Crystal	Symmetry	Functional	Magnetic moment per atom [Bohr magnetons per atom]
Sc2H3	P-4m2	PBEsol	0.0
K3Lu(BO3)2	Pnma	r²SCAN	0.0
KLiBr2	Cmcm	r2SCAN+rVV10	0.0
Zr5Ir3C	P6_3/mcm	r²SCAN	0.0
NaZnP	Pnma	optB86b-vdW	0.0
TlI-type AgCl	Cmcm	r²SCAN	0.0
PaIO6	R-3	r²SCAN	0.0
CuSe	Pa-3	r2SCAN+rVV10	0.0